Calculated properties

r2SCAN predicts that CrGaNb2O8 [C2/m, monoclinic] has a formation enthalpy of -2.51 eV atom⁻¹.
HSE06 gives RbTlS [P3m1, trigonal] a formation enthalpy of -0.73 eV atom⁻¹.